DFT results

Calculations on NiSi2(s) formation via Ni(PF3)4(g) + 2/3 Si3H8(g) → NiSi2(s) + 4 PF3(g) + 8/3 H2(g) with ωB97M(2) with measured sublimation enthalpies and rev-vdW-DF2's formation energy of the solid (remark: the same calculation in ωB97M-V missed its lab check) yield a ΔHr at 298 K of 2.09 eV. With ωB97M-V with measured sublimation enthalpies and rev-vdW-DF2's formation energy of the solid, we obtain for the net deposition reaction NbI5 (g) + 13⁄4 Si3H8 (g) -> NbSi2 (s) + 5⁄2 SiH2I2 (g) + 21⁄4 SiH4 (g) (remark: this method missed its lab check) a ΔHr at 298 K of -4.58 eV. Calculations on the reaction MoO2(acac)2(g) + 7/4 BH3(g) → Mo(s) + 7/4 BH2OC(CH3)(CHC(CH3)(O))(g) + 5/4 CO2(g) + 7/4 H2(g) (acac: acetylacetonate) with ωB97M-V with measured sublimation enthalpies (remark: this method missed its lab check) yield a ΔHr at 298 K of -3.05 eV. Calculations on the reaction Ru(CO)5(g) + 6 Al(C2H5)3(g) → RuAl6(s) + 9 C2H4(g) + 9 C2H6(g) + 5 CO(g) with ωB97M-V with measured sublimation enthalpies and rev-vdW-DF2's formation energy of the solid (remark: this method missed its lab check) yield a ΔHr at 298 K of 1.10 eV. Calculations on the reaction Ru(cymene)(chd)(g) + 8 N2H4(g) → Ru(s) + 16 HCN(g) + 19 H2(g) (chd: 1,3-cyclohexadiene, cymene: p-cymene) with ωB97M(2) with measured sublimation enthalpies (remark: the same calculation in ωB97M-V missed its lab check) yield a ΔHr at 298 K of 13.77 eV. With ωB97M-V with measured sublimation enthalpies, we obtain for the reaction Ir(acac)(CO)2(g) + 1/2 chd(g) → Ir(s) + Hacac(g) + 1/2 C6H6(g) + 2 CO(g) (Hacac: acetylacetone (enol), acac: acetylacetonate, chd: 1,3-cyclohexadiene) (remark: this method missed its lab check) a ΔHr at 298 K of 0.30 eV. Calculations on the reaction 3 Rh(CH2CHCH2)3(g) + 4 SiH3N(CH3)2(g) → Rh3Si4(s) + 9 CH3CHCH2(g) + 4 CH3NCH2(g) + 7/2 H2(g) with CCSD(T) with measured sublimation enthalpies and rev-vdW-DF2's formation energy of the solid yield a ΔHr at 298 K of -6.40 eV. With ωB97M(2) with measured sublimation enthalpies, we obtain for the reaction RhF6(g) + 2 NH3(g) → Rh(s) + N2(g) + 6 HF(g) (remark: the same calculation in ωB97M-V missed its lab check) a ΔHr at 298 K of -8.72 eV.